1. low-density amorphous InGaZnO4 (5.24 g/cm³), Ga atom (bonded to 3 O; to 4 O without the defect; 2.76 Å from the defect) at an O vacancy (charge +2; the missing O was bonded to 2 Ga and 1 Zn; nearest metals Ga at 2.3 Å, Ga at 2.8 Å, Zn at 3.4 Å and In at 4.0 Å): LAK on r²SCAN geometries (remark: such values missed their lab check; a learned potential made the glass) quadrupole interaction constant C_Q of the ⁷¹Ga nucleus 60.6 MHz